First-principles data

We ran GGA-PBEsol on Pb3SnGe4Si4 (P1) and found that its longitudinal sound velocity vl (polycrystalline) is 4.017 km/s, its polycrystalline transverse sound velocity is 2.260 km/s and its Debye characteristic temperature from elastic data is 251.3 K.
When elpasolite LuNaCs2Br6 (Fm-3m) is calculated with PET-MAD-S 1.6+D3(BJ) (machine-learned potential), the longitudinal sound velocity vl (polycrystalline) is 2.726 km/s, the polycrystalline transverse sound velocity is 1.564 km/s and the Debye characteristic temperature from elastic data is 159.1 K.
When OsNbSb (F-43m) is calculated with MACE-MPA-0 (machine-learned potential), the longitudinal sound velocity vl (polycrystalline) is 5.261 km/s, the polycrystalline transverse sound velocity is 2.496 km/s and the Debye characteristic temperature from elastic data is 308.4 K.